crystal  symmetry  theory  remark  result
tetragonal SrZnSi3  I4mm  PET-MAD-S 1.6 (machine-learned potential)  -  second-order elastic constant C44 51.47 GPa; Poisson's ratio νH in the Hill approximation 0.314; longitudinal wave velocity of the polycrystalline aggregate 5.000 km s⁻¹; polycrystalline transverse sound velocity 2.602 km s⁻¹; elastic Debye temperature θD 324.6 K
Ga2SeS  P63mc  PET-MAD-S 1.6+D3(BJ) (machine-learned potential)  -  second-order elastic constant C44 10.05 GPa; Poisson's ratio νH in the Hill approximation 0.252
tetragonal Cd2HgSSe2  I-4m2  PBE  -  second-order elastic constant C44 22.14 GPa; Poisson's ratio νH in the Hill approximation 0.353; longitudinal wave velocity of the polycrystalline aggregate 3.358 km s⁻¹; polycrystalline transverse sound velocity 1.600 km s⁻¹; elastic Debye temperature θD 174.9 K
rhombohedral KLiBi2O6  R3  SevenNet-0+D3(BJ) (machine-learned potential)  -  second-order elastic constant C44 53.25 GPa; Poisson's ratio νH in the Hill approximation 0.267; longitudinal wave velocity of the polycrystalline aggregate 4.690 km s⁻¹; polycrystalline transverse sound velocity 2.644 km s⁻¹; elastic Debye temperature θD 364.7 K
tetragonal niobium tetratelluride  P4/mcc  PBE  -  second-order elastic constant C44 12.53 GPa; Poisson's ratio νH in the Hill approximation 0.245; longitudinal wave velocity of the polycrystalline aggregate 3.025 km s⁻¹; polycrystalline transverse sound velocity 1.758 km s⁻¹; elastic Debye temperature θD 186.1 K
rhombohedral CdZn4S4Se  R3m  MACE-MPA-0 (machine-learned potential)  -  second-order elastic constant C44 21.34 GPa
Cu2InAlO4  P-3m1  PBE  -  second-order elastic constant C44 26.23 GPa; Poisson's ratio νH in the Hill approximation 0.351; longitudinal wave velocity of the polycrystalline aggregate 6.044 km s⁻¹; polycrystalline transverse sound velocity 2.893 km s⁻¹; elastic Debye temperature θD 421.3 K
rhombohedral MgMnTe2  R3m  PET-OMat-S (machine-learned potential)  not the ground state  second-order elastic constant C44 9.95 GPa; Poisson's ratio νH in the Hill approximation 0.358; longitudinal wave velocity of the polycrystalline aggregate 3.551 km s⁻¹; polycrystalline transverse sound velocity 1.671 km s⁻¹; elastic Debye temperature θD 174.0 K
hexagonal NaSn2AsBr2  P-6m2  SevenNet-l3i5 (machine-learned potential)  -  second-order elastic constant C44 5.85 GPa; Poisson's ratio νH in the Hill approximation 0.363; longitudinal wave velocity of the polycrystalline aggregate 2.872 km s⁻¹; polycrystalline transverse sound velocity 1.333 km s⁻¹; elastic Debye temperature θD 144.0 K
Mo2CoNi2  I4mm  MACE-MPA-0 (machine-learned potential)  -  second-order elastic constant C44 104.3 GPa; Poisson's ratio νH in the Hill approximation 0.366; longitudinal wave velocity of the polycrystalline aggregate 5.479 km s⁻¹; polycrystalline transverse sound velocity 2.519 km s⁻¹; elastic Debye temperature θD 361.7 K
Sc2LuAlO6  R3  SevenNet-l3i5 (machine-learned potential)  -  second-order elastic constant C44 81.99 GPa; Poisson's ratio νH in the Hill approximation 0.295; longitudinal wave velocity of the polycrystalline aggregate 6.966 km s⁻¹; polycrystalline transverse sound velocity 3.753 km s⁻¹; elastic Debye temperature θD 554.4 K
rhombohedral MgBeZn2S4  R3m  PET-MAD-S 1.6 (machine-learned potential)  -  second-order elastic constant C44 27.04 GPa